Calculated properties

lanthanum yttrium manganese silicide (LaYMn4Si4) (P4/mmm, #123) by PBE => lattice constant a 3.946 Å, lattice constant c 10.51 Å
hafnium titanium zirconium telluride (HfTiZr2Te8) (C2, #5) by r²SCAN (remark: doubtful: it includes the strain energy of another functional's geometry) => formation energy -0.98 eV per atom
Pt3GeS4 (Pmm2) by HSE06 => volume 18.8 Å³ per atom
Ga-Sn compound Ga3Sn2 (R-3m, #166) by HSE06 => formation energy 0.14 eV per atom
lanthanum tin iodide (La2SnI2) (R-3m, #166) by LDA => calculated smallest direct gap 0.350 eV
strontium tungsten arsenide (SrWAs3) (C2/m, #12) by PET-OMAD-S (machine-learned potential) => shear modulus (Hill average) 21.09 GPa, Young's modulus (Hill average) 53.89 GPa, Poisson's ratio (Hill average) 0.278, longitudinal speed of sound in a polycrystal 3.308 km/s, transverse speed of sound in a polycrystal 1.835 km/s, elastic Debye temperature 204.6 K
AuCd4 (I4/mmm) by PET-MAD-S 1.6 (machine-learned potential) => lowest optical phonon at the zone centre (negative if imaginary) 21.30 cm⁻¹
C3Ge3Hf5Pb (P3m1, #156) by PET-MAD-S 1.6 (machine-learned potential) (remark: without LO-TO splitting) => highest zone-center phonon 678 cm⁻¹
U-Ta compound U2Ta (P6/mmm, #191) by PBEsol => density of states within about 0.2 eV of the Fermi level 1.483 states/eV per atom, mean Fermi velocity 2.184 10⁵ m/s, shear modulus (Hill average) 130.1 GPa, Young's modulus (Hill average) 311.5 GPa, elastic constant C11 347.6 GPa, elastic constant C12 104.0 GPa
ytterbium mercury phosphide (YbHg2P2) (P-3m1, #164) by HSE06 => bulk modulus 59 GPa
hafnium niobium vanadium nitride (Hf2NbVN4) (P-1, #2), P-1-type order, 80% pairs of dissimilar atoms by PET-MAD-S 1.6 (machine-learned potential) => shear modulus (Hill average) 133.6 GPa, Young's modulus (Hill average) 339.7 GPa, highest zone-centre vibration of the computed cell 627.5 cm⁻¹, energy relative to the Cm order -0.669 meV/atom, Poisson's ratio (Hill average) 0.272, longitudinal speed of sound in a polycrystal 6.322 km/s
HTT La2NiO4 by GAM => magnetic moment 0.00 μB per atom
AsGa6P4Sb (C222, #21) by rSCAN => electron effective mass 0.13 electron masses
ordered In0.625Ga0.375As (Pm, #6) by PBEsol => energy relative to the Pmm2 order with 38% unlike pairs 3.775 meV/atom
manganese iridium oxide (Mn2IrO4) (Imma, #74), Imma-type order, 62% pairs of dissimilar atoms by LDA (remark: not the ground state; doubtful: it includes the strain energy of another functional's geometry) => formation energy -1.17 eV per atom
C14H24Ge2 (C2/m, #12) by rVV10 => calculated smallest direct gap 4.434 eV